First-principles data

LAK on r2SCAN geometries run on amorphous InGaZnO4 of low density (5.53 g/cm³), O atom (bonded to 1 In, 2 Ga and 1 Zn; 3.66 Å from the defect) at an O vacancy (charge +2; the missing O was bonded to 2 In and 1 Ga; nearest metals In at 2.5 Å, Ga at 3.0 Å, In at 3.0 Å, Zn at 3.1 Å and In at 3.3 Å) (remark: such values missed their lab check; a learned potential made the glass) finished: ¹⁷O C_Q = -3.47 MHz